First-principles data

Calculations on a neutral Va_Li center in LiAg₄Sb (lithium silver antimonide) [No. 65] (Li-rich limit) with r²SCAN yield a formation enthalpy of 1.37 eV.

Calculations on a neutral Va_Al center in GdPdAl intermetallic [No. 189] (Al-rich limit) with r²SCAN yield a formation enthalpy of 2.00 eV.